Calculations on CoRhTi4 (space group P4/mmm) with DFT-LDA yield a N(E) within ~0.2 eV of EF of 0.742 states/eV per atom and a largest on-site spin moment of 0.000 Bohr magnetons.
With optPBE-vdW, we obtain for the (001) surface plane of NaCl-type neptunium arsenide (14.3 Å film) (remark: doubtful: the cell isn't fully relaxed) a N(E) within ~0.2 eV of EF of 2.695 states/eV per atom, a spin polarization around the Fermi energy of 93.38 % and a largest on-site spin moment of 3.770 Bohr magnetons.
Calculations on the (10-10) surface of VCu2 (space group P6/mmm) (10.7 Å film) with DFT (PBEsol) yield a N(E) within ~0.2 eV of EF of 0.959 states/eV per atom.
With EV93, we obtain for Al3AgNiPt (space group P3m1) (remark: doubtful) a N(E) within ~0.2 eV of EF of 0.375 states/eV per atom.
Calculations on AlCu2Ta (space group P4mm) with HISS yield a N(E) within ~0.2 eV of EF of 0.291 states/eV per atom and an average Fermi velocity of 7.539 10⁵ m/s.
Calculations on the (100) surface plane of CoRhCaP2 (space group I-4m2) (5.8 Å film) with DFT (PBEsol) yield a N(E) within ~0.2 eV of EF of 0.523 states/eV per atom and a largest on-site spin moment of 0.000 Bohr magnetons.
With r2SCAN meta-GGA, we obtain for the (110) surface of Sr4GaBi (space group C2/c) (15.1 Å film) (remark: doubtful: a label or description may not fit the structure that was computed) a N(E) within ~0.2 eV of EF of 0.487 states/eV per atom.
With r2SCAN meta-GGA, we obtain for the (010) surface plane of Al5GaLa2 (space group Amm2) (13.2 Å film) (remark: doubtful) a N(E) within ~0.2 eV of EF of 0.465 states/eV per atom.